DFT results

We ran DFT (r2SCAN) on Cu2IrO5 (C2/c) and found that its magnetic moment is 0.00 μB/atom.

When Mg(VO)2(PO4)2 (C2/m) is calculated with r²SCAN+U, the magnetic moment is 0.00 μB/atom.

We ran r²SCAN+rVV10 on SrBC2 (P2_1/c) and found that its magnetic moment is 0.00 μB/atom.

We ran DFT (r2SCAN) on ZrFeSb (F-43m) and found that its magnetic moment is 0.33 μB/atom.

When LaAu2InO4 (P2/c) is calculated with DFT (r2SCAN), the magnetic moment is 0.00 μB/atom.

We ran r²SCAN+rVV10 on bobierrite (Mg3(PO4)2·8H2O) and found that its magnetic moment is 0.00 μB/atom.

We ran r²SCAN+rVV10 on Cu2CoSe3 (Pc) and found that its magnetic moment is 0.00 μB/atom.

We ran r²SCAN+U on KCu2FeV2O9 (Cmcm) (remark: the magnetic order is undecided) and found that its magnetic moment is 0.00 μB/atom.

We ran DFT (r2SCAN) on MgIn2SiN4 (Pmn2_1) and found that its magnetic moment is 0.00 μB/atom.

We ran DFT (r2SCAN) on Zr3C (Pnma) (remark: the magnetic order is undecided) and found that its magnetic moment is 0.15 μB/atom.

When Fe9Be9AlSi8 (I4mm) is calculated with DFT (r2SCAN), the magnetic moment is 0.00 μB/atom.

When BN (Amm2) is calculated with DFT (r2SCAN), the magnetic moment is 0.00 μB/atom.

When SrZnGa2S5 (Pna21) is calculated with DFT (r2SCAN), the magnetic moment is 0.00 μB/atom.

We ran DFT (r2SCAN) on CsCl-type hafnium mononitride (Pm-3m) and found that its magnetic moment is 0.07 μB/atom.

When LaMnF6 (P-1) is calculated with hybrid DFT (HSE06), the magnetic moment is 0.00 μB/atom.

When cesium hexafluoronickelate(IV) (Fm-3m) is calculated with r²SCAN+U, the magnetic moment is 0.00 μB/atom.

We ran DFT (r2SCAN) on TaVFe2SnSb (P-4m2) and found that its magnetic moment is 0.17 μB/atom.

We ran r²SCAN+rVV10 on Rb2Cr2Se2S (C2/m) and found that its magnetic moment is 0.00 μB/atom.

When Sn2VO6 (Pnnm) is calculated with r²SCAN+U+rVV10 (remark: the magnetic order is undecided), the magnetic moment is 0.11 μB/atom.

When VSb2Se7 (C2/m) is calculated with r²SCAN+rVV10 (remark: the magnetic order is undecided), the magnetic moment is 0.20 μB/atom.

We ran DFT (r2SCAN) on Hf3Sb (Pm-3n) and found that its magnetic moment is 0.00 μB/atom.

When bismuth(III) selenide (Fddd) is calculated with r²SCAN+rVV10, the magnetic moment is 0.00 μB/atom.

When Ni2PtO4 (Cmmm) is calculated with hybrid DFT (HSE06), the magnetic moment is 0.00 μB/atom.

We ran r²SCAN+rVV10 on NbSeF2 (P4/nmm) and found that its magnetic moment is 0.00 μB/atom.